Simulation summary

Formula	Space group	Case	Functional	Remark	Result
gaseous GeH3	-	name: germyl radical	ωB97M-V//ωB97X-D3(BJ)	-	Ge 4p character of the added electron's orbital in the geometry-optimised anion 70 %; Ge 4s character of the added electron's orbital in the geometry-optimised anion 18 %; H 1s character of the added electron's orbital in the geometry-optimised anion 12 %; root-mean-square radius of the excess electron's orbital at the optimized anion geometry 1.8 Å
reaction Ta(HN(CH3)2)N* → TaN* + HN(CH3)2* on N-terminated ε-TaN(10-11)	-	-	rev-vdW-DF2	-	Ta-N bond length in the transition state (breaking bond) 2.70 Å; ν_imag of the transition state (magnitude, slab frozen) 146 cm⁻¹; net Bader charge on the adsorbate in the activated complex -0.48 e; zero-point energy correction to the forward activation energy -0.05 eV
HfO₂ with the monoclinic P21/c structure, Sc acceptors on 12.5% of the cation sublattice, O-site vacancies (3.12%) providing charge compensation	-	relaxed lattice parameters and positions (zero stress), one Hf₂₈Sc₄O₆₂ SQS, no configurational averaging	r²SCAN+rVV10	not checked against measurements	shortest lattice parameter of the pseudocubic cell 5.113 Å; length of the middle pseudocubic axis 5.160 Å; longest cell edge in the pseudocubic setting 5.267 Å
the coincidence interface of B20 CoSi(001) with Ti-terminated TiN(111)	-	matched at 6:15 surface cells, rotated by 0°, TiN strained by 1.5% and -2.4%	RPBE	the same calculation in r2SCAN missed its lab check; an idealized interface; the interface was relaxed in a higher electronic state; its electronic or magnetic state is unsure	work of adhesion (W_adh) 3.46 J m-2
polar dissociation of an isolated WO₂S molecule to WOS⁺ and O⁻ by electron impact	-	-	PBE0-D3(BJ)//ωB97X-D3(BJ)	not checked against measurements	0 K thermochemical threshold energy 13.23 eV
CHNH₂* → CNH₂* + H* on Co/Si-terminated CoSi(100)	-	-	r²SCAN+rVV10//rev-vdW-DF2	not checked against measurements; the slab's lower magnetic state isn't used	reaction energy for separately adsorbed reactants and products 0.79 eV
a-HfO₂/a-SiO₂ between TiN(001) electrodes with 1.7 extra O atoms per nm²	-	N atom (bonded to 1 Al at 2.02 Å, 4 Ti at 2.14 to 2.23 Å and 1 Hf at 2.33 Å; bonded to the added Al; in the electrode's outer plane against the amorphous HfO2) at Al on Ti's site (in the electrode's outer plane against the amorphous HfO2) in a stack	LAK ΔSCF on r²SCAN geometries	atoms' shifts narrowly missed their lab check; one small model of the interface	N 1s binding energy relative to the Fermi level, calibrated to one measured line 396.87 eV; N 1s XPS peak shift on the binding-energy scale, measured from the mean position inside the defect-free electrode -0.25 eV
amorphous HfO2 with 6.7 OH per nm²	-	reaction C2H5O* + H2O → EtOH + OH* at a full inhibitor layer of ethanol (bound by EtOH + OH* → C2H5O* + H2O; 5.9 per nm²), 1.19 nm² cell	r²SCAN+rVV10	this method missed its lab check on layers' densities and losses; one patch of a glass that a learned potential made; the reference surface relaxed to a lower form	E_TS − E_IS, with the adsorbed state as initial state (IS) 0.74 eV; apparent barrier (transition state vs. separated reactants) -0.39 eV; E(adsorbed products) − E(separated reactants) -0.52 eV; reaction energy to the fully separated products, referenced to the separated reactants 0.16 eV; ΔE_des (gaseous product) 0.68 eV
amorphous Al2O3 with 7.2 OH per nm²	-	reaction C4H12NSi* + H2O → C4H13NOSi + H* at a full inhibitor layer of bis(dimethylamino)dimethylsilane (bound by SiMe2(NMe2)2 + H* → SiC4H12N* + C2H7N; 1.8 per nm²), 1.11 nm² cell, gas at 10 Pa	transition-state theory on optB88-vdW//r²SCAN+rVV10	r2SCAN+rVV10 missed its lab check on layers' densities and losses; a higher saddle may lie on the way; one patch of a glass that a learned potential made; the slab has a lower form; with estimated vibrations	log10(r_net / s⁻¹) per site at 150 °C, competing reactions neglected -12.6; log10(r_net / s⁻¹) per site at 250 °C, competing reactions neglected -10.1; log10(r_net / s⁻¹) per site at 350 °C, competing reactions neglected -8.4; log10(r_net / s⁻¹) per site at 450 °C, competing reactions neglected -7.1
Co(iPr-amd)2 adsorbed on Si-terminated CoSi2(111) precovered with 5.4 Cl per nm²	-	1.49 nm² cell, iPr-amd: N,N'-diisopropylacetamidinate	rev-vdW-DF2	this method missed its lab check on clean surfaces; includes a transfer of charge that depends on the cell, and is probably overstated	adsorption energy (negative values indicate binding) -2.14 eV
non-crystalline In-Ga oxide of metal composition In:Ga = 1:1	-	O atom (bonded to 1 In and 2 Ga; 2.76 Å from the defect) at interstitial H (charge +1; as a hydroxyl; nearest metals Ga at 2.4 Å, In at 2.6 Å, In at 2.6 Å, In at 2.9 Å and In at 3.2 Å)	LAK on r²SCAN geometries	such values missed their lab check; a learned potential made the glass	nuclear quadrupole coupling constant C_Q of ¹⁷O 5.12 MHz
O-deficient site (V_O) with added S close to the a-HfO₂/a-In₃GaZn₂O₈ interface	-	0.5 Å from interface 1 on the amorphous In₃GaZn₂O₈ side	hybrid DFT (HSE06)	one site in one model; this method missed its lab check	E_t − E_v (+2/0), a-In₃GaZn₂O₈ 1.20 eV
Cu (111), bare	-	reaction Ru(dmbd)(CO)3 → Ru(CO)3* + dmbd* (Ru(dmbd)(CO)3 = tricarbonyl(2,3-dimethylbutadiene)ruthenium) at a full inhibitor layer of butylphosphonic acid (bound by BuPO3H2 → PC4H10O3* + ½ H2; 5.4 per nm²), less one molecule per cell,, at a gas pressure of 10 Pa, in a 1.48 nm² simulation cell	transition-state theory on optB88-vdW//r²SCAN+rVV10	not checked against measurements; a surface atom is drawn up, over an unknown barrier; from a constrained structure, not a true saddle; the inhibitors move aside, over an unknown barrier; the reference layer relaxed to a lower form; with estimated vibrations	base-10 logarithm of the unimolecular rate constant from the adsorbed state in s⁻¹ at 250 °C -21.4
copper–lanthanum neutral-atom pair in isolation	-	lowest electronic state found, positive when La carries the partial positive charge	scalar-relativistic r²SCAN	-	net electric dipole at a pair distance of 1.3 Å 6.15 D; net electric dipole at a pair distance of 1.4 Å 6.29 D; net electric dipole at a pair distance of 1.5 Å 6.29 D; net electric dipole at a pair distance of 1.6 Å 6.22 D; net electric dipole at a pair distance of 1.8 Å 5.99 D; net electric dipole at a pair distance of 2 Å 5.67 D
monoclinic GaAl₇N₈	Cm	boron substitutional on nitrogen, at the 4b lattice site of an ordered alloy, surrounded by 3 aluminum and 1 gallium atoms averaging 1.90 Å from the site	DFT (r2SCAN)	the spin is unsure	N_unpaired (q = +4) 0.0; N_unpaired (q = +2) 0.0; N_unpaired (q = +1) 3; N_unpaired (q = 0) 2; N_unpaired (q = -1) 1; N_unpaired (q = -2) 0.0
a single Cu adatom on Pd(110)	-	-	transition-state theory on PBEsol	the same calculation in r2SCAN+rVV10 missed its lab check on barriers	site-to-site jump frequency per path along the second-easiest direction at 25 °C 1.5e-11 s⁻¹; site-to-site jump frequency per path along the second-easiest direction at 100 °C 7.4e-07 s⁻¹; site-to-site jump frequency per path along the second-easiest direction at 250 °C 0.17 s⁻¹; site-to-site jump frequency per path along the second-easiest direction at 400 °C 160 s⁻¹